First-principles data

bare hexagonal La2O3(0001), ordered monolayer of the carboxylic acid C11H5F17O2 (R-COOH → RCOO* + H*, R = 1H,1H,2H,2H-perfluorodecyl, H* on a surface anion), 3.74 molecules per nm², 2 per cell
functional: rev-vdW-DF2
remark: this kind of calculation missed its lab check; such tilts were far too large; includes a rearrangement of the surface
mean tilt of the tails from the surface normal: 17 degrees

β-Si3N4(0001) with 6.0 OH and 6.0 NH per nm², ordered monolayer of the silanetriol C11H24O3Si (O-H* + R-Si(OH)3 → O-Si(OH)2R* + H2O, R = undec-10-enyl), 4 molecules per nm², 2 per cell
functional: rev-vdW-DF2
remark: this kind of calculation missed its lab check; such tilts were far too large; the silanes aren't cross-linked
mean tilt of the tails from the surface normal: 22.5 degrees

bare tetragonal SrTiO3(001), TiO2-ended, ordered monolayer of the thiol C10H5F17S (R-SH → RS* + H*, R = 1H,1H,2H,2H-perfluorodecyl, H* on a surface anion), molecules packed at 2.2 per nm², 2 to a cell
functional: rev-vdW-DF2
remark: this kind of calculation missed its lab check; such tilts were far too large
mean tilt of the tails from the surface normal: 54 degrees

uncovered (110) surface of GeO2 with the rutile structure, ordered monolayer of the alcohol C4H10O (R-OH → RO* + H*, R = butyl, H* on a surface anion), molecules packed at 4.2 per nm², 3 to a cell
functional: rev-vdW-DF2
remark: this kind of calculation missed its lab check; sensitive to the slab's thickness; such tilts were far too large; protons moved, so the layer isn't quite the equation's product
mean tilt of the tails from the surface normal: 34.7 degrees

hydroxylated rutile SnO2(110), with 4.7 terminal OH and 4.7 bridging OH per nm², ordered monolayer of the silanetriol C18H40O3Si (O-H* + R-Si(OH)3 → O-Si(OH)2R* + H2O, R = octadecyl), molecules packed at 4.66 per nm², 2 to a cell
functional: rev-vdW-DF2
remark: this kind of calculation missed its lab check; sensitive to the slab's thickness; such tilts were far too large; the silanes aren't cross-linked
mean tilt of the tails from the surface normal: 37 degrees

bare Pd(111), ordered monolayer of the carboxylic acid C19H38O2 (R-COOH → RCOO* + ½ H2, R = octadecyl), 4.36 molecules per nm², 2 per cell
functional: rev-vdW-DF2
remark: this kind of calculation missed its lab check; r2SCAN+rVV10's magnetism here may be an artefact; such tilts were far too large
mean tilt of the tails from the surface normal: 41 degrees

bare monoclinic HfO2(001), ordered monolayer of the carboxylic acid C13H23F3O2 (R-COOH → RCOO* + H*, R = 12,12,12-trifluorododecyl, H* on a surface anion), 2.53 molecules per nm², 2 per cell
functional: rev-vdW-DF2
remark: this kind of calculation missed its lab check; such tilts were far too large; includes a rearrangement of the surface
mean tilt of the tails from the surface normal: 63 degrees

bare MgO(100), ordered monolayer of the thiol C12H26S (R-SH → RS* + H*, R = dodecyl, H* on a surface anion), 4.55 molecules per nm², 2 per cell
functional: rev-vdW-DF2
remark: this kind of calculation missed its lab check; such tilts were far too large; protons moved, so the layer isn't quite the equation's product
mean tilt of the tails from the surface normal: 39.5 degrees

bare rutile TiO2(110), ordered monolayer of the sulfonic acid C18H38O3S (R-SO3H → RSO3* + H*, R = octadecyl, H* on a surface anion), 3.49 molecules per nm², 2 per cell
functional: rev-vdW-DF2
remark: this kind of calculation missed its lab check; sensitive to the slab's thickness; such tilts were far too large
mean tilt of the tails from the surface normal: 50 degrees

OH-terminated 4H-SiC(0001), one OH per outermost Si atom, ordered monolayer of the aminosilane C11H19NSi (O-H* + R-SiMe2(NMe2) → O-SiMe2R* + HNMe2, R = benzyl), molecules packed at 3.05 per nm², 2 to a cell
functional: rev-vdW-DF2
remark: this kind of calculation missed its lab check; on the hexagonally stacked one of this polytype's two terraces; such tilts were far too large
mean tilt of the tails from the surface normal: 2.5 degrees